DFT results

Compound & Symmetry & Theory & Shear modulus of elasticity [GPa] & Young's modulus [GPa] \\
\hline
WNi$_3$ & Pmmn, No. 59 & r2SCAN meta-GGA & 106 & 282 \\
AlAsO4 & Pbcn & r2SCAN meta-GGA & 177 & 430 \\
CuPSe & Pnma, No. 62 & r2SCAN meta-GGA & 28 & 75 \\
Rh3Ge2Si & P1 & r2SCAN meta-GGA & 57 & 137 \\
Ca2Sn3O8 & R-3m & r2SCAN+rVV10 & 56 & 145 \\
NbVCo & Amm2, No. 38 & r2SCAN meta-GGA & 72 & 193 \\
PrNi & Cmcm, No. 63 & r2SCAN meta-GGA & 16 & 45 \\
In$_4$As$_3$Se & Pm$\bar{3}$m, No. 221 & r2SCAN+rVV10 & 41 & 104 \\
Y$_3$Ni$_6$Zn$_2$ & Im$\bar{3}$m, No. 229 & r2SCAN+rVV10 & 57 & 146 \\
LuFeCo$_2$ & R$\bar{3}$m, No. 166 & r2SCAN meta-GGA & 51 & 138 \\
Mg2RhSi2 & C2/m & r2SCAN meta-GGA & 47 & 123 \\
PdHf$_{14}$ZrO$_{32}$ & P1, No. 1 & r2SCAN meta-GGA & 101 & 262 \\
Y$_2$Fe$_2$Si$_2$B & C2/m, No. 12 & r2SCAN meta-GGA & 76 & 181 \\
ZnIn$_2$GeN$_4$ & Pmn2$_1$, No. 31 & r2SCAN meta-GGA & 72.8 & 189 \\
Bi$_4$InSe$_7$ & C2/m, No. 12 & r2SCAN+rVV10 & 16 & 41 \\
AgCo$_7$Ge$_8$Te$_8$ & P1, No. 1 & r2SCAN meta-GGA & 58 & 145 \\